| compound | system | functional | remark | result |
|---|---|---|---|---|
| short-circuited Hf(0001)/wurtzite Ga<sub>0.67</sub>Sc<sub>0.33</sub>N(0001)/Hf(0001) capacitor | 8 cation planes thick, ordered alloy with zigzag chains of the rarer cation, hcp Hf strained to fit the film, single domain | HSE06 band edges on the r²SCAN+rVV10 line-up | this method missed its lab check; an interface reacted; rough, as the potential in the film isn't linear | electron barrier (interface that the polarization points away from) 1.16 eV; electron barrier (interface that the polarization points toward) 1.61 eV; hole barrier (interface that the polarization points away from) 3.09 eV; hole barrier (interface that the polarization points toward) 2.64 eV |
| IrAl/Zn<sub>0.67</sub>Mg<sub>0.33</sub>O/IrAl stack in short circuit ((0001)-oriented wurtzite film, Ir-terminated (001) electrodes) | 8 cation planes thick, ordered alloy with zigzag chains of the rarer cation, CsCl-type IrAl strained to fit the film, abrupt single-domain model | r²SCAN+rVV10 | the same calculation in HSE06 missed its lab check; the electrode is strained by up to 6.2%; a band edge is near the Fermi level in r2SCAN+rVV10, so carriers may spill into the film | electron barrier (interface that the polarization points away from) 0.00 eV; electron barrier (interface that the polarization points toward) 0.76 eV; hole barrier (interface that the polarization points away from) 2.13 eV; hole barrier (interface that the polarization points toward) 1.38 eV |
| a shorted capacitor of wurtzite Zn0.67Mg0.33O (0001) between C-ended TiC(111) electrodes | 8 cation planes thick, ordered alloy with zigzag chains of the rarer cation, rock-salt TiC strained to fit the film, single domain | HSE06 band edges on the r²SCAN+rVV10 line-up | this method missed its lab check; the electrode is strained by up to 6.1%; an electrode reconstructed; an interface reacted | electron barrier (interface that the polarization points away from) 1.88 eV; electron barrier (interface that the polarization points toward) 0.71 eV; hole barrier (interface that the polarization points away from) 1.60 eV; hole barrier (interface that the polarization points toward) 2.77 eV |
| short-circuited VN(111)/Hf<sub>0.5</sub>Zr<sub>0.5</sub>O<sub>2</sub>(001)/VN(111) capacitor with a polar Pca2_1 film and N-terminated electrodes | 8 cation planes thick, ordered alloy, rock-salt VN strained to fit the film, abrupt single-domain model, polarization counted from cubic fluorite | spin-polarized r²SCAN+rVV10 on geometries relaxed without spin | the same calculation in HSE06 missed its lab check; an electrode reconstructed; sensitive to spin | electron barrier (interface that the polarization points toward) 3.36 eV; hole barrier (interface that the polarization points toward) 1.31 eV |
| FE Hf<sub>0.5</sub>Zr<sub>0.5</sub>O<sub>2</sub>(111) (Pca2_1) between (111)-oriented platinum plates with no voltage across them | 6 cation planes thick, ordered alloy, fcc Pt strained to fit the film, abrupt single-domain model, polarization counted from cubic fluorite, with W in place of all the outermost cations and 1 O added for each outermost cation at its top interface, polarized away from the top interface | spin-polarized r²SCAN+rVV10 on geometries relaxed without spin | the same calculation in HSE06 missed its lab check; an electrode reconstructed; sensitive to spin; the film became distorted at an interface | electron barrier (interface that the polarization points away from) 2.32 eV; electron barrier (interface that the polarization points toward) 2.38 eV; hole barrier (interface that the polarization points away from) 2.25 eV; hole barrier (interface that the polarization points toward) 2.20 eV |
| NiSi<sub>2</sub>/Al<sub>0.86</sub>B<sub>0.14</sub>N/NiSi<sub>2</sub> stack in short circuit ((0001)-oriented wurtzite film, Si-terminated (111) electrodes) | 8 cation planes thick, ordered alloy with zigzag chains of the rarer cation, fluorite-type NiSi2 strained to fit the film, abrupt single-domain model | HSE06 band edges on the r²SCAN+rVV10 line-up | this method missed its lab check; the electrode is strained by up to 5.8%; an electrode reconstructed | electron barrier (interface that the polarization points away from) 2.23 eV; electron barrier (interface that the polarization points toward) 2.94 eV; hole barrier (interface that the polarization points away from) 3.72 eV; hole barrier (interface that the polarization points toward) 3.01 eV |
| a shorted capacitor of polar (Pca21) Hf0.5Zr0.5O2 (001) between Ti-ended TiN(111) electrodes | 8 cation planes thick, ordered alloy, rock-salt TiN strained to fit the film, abrupt single-domain model, polarization counted from cubic fluorite, with 1/2 H added for each outermost cation at its top interface, polarized away from the top interface | spin-polarized r²SCAN+rVV10 on geometries relaxed without spin | the same calculation in HSE06 missed its lab check; the film became distorted at an interface | electron barrier (interface that the polarization points away from) 0.95 eV; electron barrier (interface that the polarization points toward) 0.40 eV; hole barrier (interface that the polarization points away from) 3.63 eV; hole barrier (interface that the polarization points toward) 4.18 eV |
| a shorted capacitor of tetragonal (P4mm) PbTiO3 (001) between Rh(001) electrodes | 16 cation planes thick, ending in TiO2 below and PbO above, fcc Rh strained to fit the film, abrupt single-domain model, polarized toward the top interface | PBEsol on r²SCAN+rVV10 geometries | the same calculation in HSE06 missed its lab check | electron barrier (interface that the polarization points away from) 0.70 eV; electron barrier (interface that the polarization points toward) 0.73 eV; hole barrier (interface that the polarization points away from) 0.99 eV; hole barrier (interface that the polarization points toward) 0.97 eV |